According to ωB97M-V/C-PCM//B3LYP-D4, the aqueous cleavage of the B-O bond of B(OH)2-OSi(OH)3 (a cluster model of borosilicate glass) by HF2⁻ with NH4⁺ (3 further explicit waters, etchant at 1 mol/L, its parts already together, associative path) (remark: this method missed its lab check) has a Δ‡G at 25 °C (greatest increase from the reactants or any preceding local minimum) of 45.7 kJ mol⁻¹ and a lg(k/s⁻¹) per bond from Eyring theory at 25 °C and c(preassociated etchant) = 1 mol/L of 4.8.
According to PBE0-D3(BJ)/SMD//B3LYP-D4, the reaction Si(SiH3)2(OH)-SiH3 + HF2⁻ (Si-Si cleavage, aqueous, Si cluster model) (3 further explicit waters, etchant at 1 mol/L, associative path) (remark: this method missed its lab check; rough, as its top isn't a saddle) has a Δ‡G at 25 °C (greatest increase from the reactants or any preceding local minimum) of 81.6 kJ mol⁻¹ and a log₁₀(k_TST/s⁻¹) per bond (25 °C, [etchant] = 1 M) of -1.5.
At the PBE0-D3(BJ)/SMD//B3LYP-D4 level, the solution-phase Si-Si bond oxidation of SiH2(SiH3)-SiH3 (Si cluster model, oxidizer: H2SO5, solvent: water) (3 further explicit waters, etchant at 1 mol/L, its parts already together, one-step oxidation) (remark: this method missed its lab check) shows a Δ‡G at 25 °C (greatest increase from the reactants or any preceding local minimum) of 113.0 kJ mol⁻¹ and a lg(k/s⁻¹) per bond from Eyring theory at 25 °C and c(preassociated etchant) = 1 mol/L of -7.0.
According to ωB97M-V/SMD//B3LYP-D4, the aqueous cleavage of the Si-O bond of Si(CH3)(OH)2-OSiH3 (a cluster model of a low-k organosilicate) by OH⁻ (3 further explicit waters, etchant at 1 mol/L, associative path) (remark: this method missed its lab check) has a Δ‡G at 25 °C (greatest increase from the reactants or any preceding local minimum) of 62.5 kJ mol⁻¹, a log₁₀(k_TST/s⁻¹) per bond (25 °C, [etchant] = 1 M) of 1.8 and a log k2 (Eyring, per bond, k2 in M⁻¹ s⁻¹, 25 °C, infinite dilution) of 4.2.
According to PBE0-D3(BJ)/SMD//B3LYP-D4, the aqueous cleavage of the Si-O bond of Si(OSiH3)2(OH)-OSiH3 (a cluster model of SiO2) by water (helped by ethylenediamine) (3 further explicit waters, etchant at 1 mol/L, an alternative to the lowest path found, associative path) (remark: this method missed its lab check) has a Δ‡G at 25 °C (greatest increase from the reactants or any preceding local minimum) of 53.3 kJ mol⁻¹.
According to LC-ωPBE-D3(BJ)/SMD//B3LYP-D4, the aqueous cleavage of the Si-N bond of Si(OH)2F-NHSiH3 (a cluster model of silicon nitride) by water (helped by H3PO4) (3 further explicit waters, etchant at 1 mol/L, associative path) (remark: this method missed its lab check; ωB97M-V's Si-N barriers are far below those from measured etch rates) has a Δ‡G at 25 °C (greatest increase from the reactants or any preceding local minimum) of 38.9 kJ mol⁻¹ and a log₁₀(k_TST/s⁻¹) per bond (25 °C, [etchant] = 1 M) of 6.0.
According to r2SCAN-D4/SMD//B3LYP-D4, H3PO4-induced Si–O scission in the SiH(SiH3)2-OH cluster model of silicon under aqueous conditions (3 further explicit waters, etchant at 1 mol/L, an alternative to the lowest path found, associative path) (remark: this method missed its lab check; rough, as a constrained structure stands in for a saddle) has a Δ‡G at 25 °C (greatest increase from the reactants or any preceding local minimum) of 57.6 kJ mol⁻¹.
At the LC-ωPBE-D3(BJ)/SMD//B3LYP-D4 level, H2F3⁻ attack on Si(OH)3-OH in aqueous solution with Si–O bond cleavage (3 further explicit waters, etchant at 1 mol/L, associative path) (remark: this method missed its lab check) shows a Δ‡G at 25 °C (greatest increase from the reactants or any preceding local minimum) of 54.7 kJ mol⁻¹ and a log₁₀(k_TST/s⁻¹) per bond (25 °C, [etchant] = 1 M) of 3.2.
According to ωB97M-V/SMD//B3LYP-D4, the Si–C bond-breaking reaction of Si(OH)3-CH2SiH3 (a cluster modeling SiC or SiCO) with HF2⁻ in water (3 further explicit waters, etchant at 1 mol/L, an alternative to the lowest path found, dissociative path) (remark: this method missed its lab check) has a Δ‡G at 25 °C (greatest increase from the reactants or any preceding local minimum) of 173.5 kJ mol⁻¹.
According to PBE0-D3(BJ)/SMD//B3LYP-D4, the aqueous cleavage of the Si-N bond of Si(OSiH3)3-NHSiH3 (a cluster model of silicon oxynitride) by HF (3 further explicit waters, etchant at 1 mol/L, an alternative to the lowest path found, associative path) (remark: this method missed its lab check; ωB97M-V's Si-N barriers are far below those from measured etch rates) has a Δ‡G at 25 °C (greatest increase from the reactants or any preceding local minimum) of 68.0 kJ mol⁻¹.
According to r2SCAN-D4/SMD//B3LYP-D4, the aqueous cleavage of the Ge-O bond of Ge(OH)3-OGeH3 (a cluster model of GeO2) by acid hydrolysis with H3O⁺ (3 further explicit waters, etchant at 1 mol/L, associative path) (remark: this method missed its lab check; probably too high, as the hydronium must stay beside the bond) has a Δ‡G at 25 °C (greatest increase from the reactants or any preceding local minimum) of 45.3 kJ mol⁻¹ and a log₁₀(k_TST/s⁻¹) per bond (25 °C, [etchant] = 1 M) of 4.9.
According to DLPNO-CCSD(T)/CBS//B3LYP-D4 plus ωB97M-V/SMD solvation, Si-N bond scission by aqueous H3PO4 in Si(OH)3-NHSiH3 (a model cluster for Si3N4) (3 further explicit waters, etchant at 1 mol/L, associative path) (remark: this method missed its lab check; ωB97M-V's Si-N barriers are far below those from measured etch rates) has a Δ‡G at 25 °C (greatest increase from the reactants or any preceding local minimum) of 49.6 kJ mol⁻¹ and a log₁₀(k_TST/s⁻¹) per bond (25 °C, [etchant] = 1 M) of 4.1.
According to LC-ωPBE-D3(BJ)/SMD//B3LYP-D4, the aqueous cleavage of the Si-O bond of Si(OH)-O at a corner of the prism Si6O9, on the edge between its two triangles, whose other corners bear H (a cluster model of SiO2) by acid hydrolysis with H3O⁺ (3 further explicit waters, etchant at 1 mol/L, associative path) (remark: this method missed its lab check; probably too high, as the hydronium must stay beside the bond) has a Δ‡G at 25 °C (greatest increase from the reactants or any preceding local minimum) of 98.7 kJ mol⁻¹ and a log₁₀(k_TST/s⁻¹) per bond (25 °C, [etchant] = 1 M) of -4.5.
According to ωB97M-V/SMD//B3LYP-D4, the reaction of HF with the Si native oxide cluster model Si(OSiH3)2(SiH3)-H in water, breaking the Si–H bond (3 further explicit waters, etchant at 1 mol/L, associative path) (remark: this method missed its lab check) has a Δ‡G at 25 °C (greatest increase from the reactants or any preceding local minimum) of 77.3 kJ mol⁻¹, a log₁₀(k_TST/s⁻¹) per bond (25 °C, [etchant] = 1 M) of -0.8 and a log k2 (Eyring, per bond, k2 in M⁻¹ s⁻¹, 25 °C, infinite dilution) of -0.8.
According to r2SCAN-D4/SMD//B3LYP-D4, the Si-C bond-breaking step in wet etching of low-k OSG (modeled by the Si(OSiH3)3-CH3 cluster) by HF plus H3O⁺ in water (3 further explicit waters, etchant at 1 mol/L, its parts already together, associative path) (remark: this method missed its lab check) has a Δ‡G at 25 °C (greatest increase from the reactants or any preceding local minimum) of 164.0 kJ mol⁻¹ and a lg(k/s⁻¹) per bond from Eyring theory at 25 °C and c(preassociated etchant) = 1 mol/L of -15.9.
At the ωB97M-V/SMD//B3LYP-D4 level, the aqueous cleavage of the Si-N bond of Si(OPO(OH)2)(OH)2-NHSiH3 (a cluster model of nitride in phosphoric acid) by OH⁻ (3 further explicit waters, etchant at 1 mol/L, an alternative to the lowest path found, associative path) (remark: this method missed its lab check; ωB97M-V's Si-N barriers are far below those from measured etch rates) shows a Δ‡G at 25 °C (greatest increase from the reactants or any preceding local minimum) of 59.0 kJ mol⁻¹.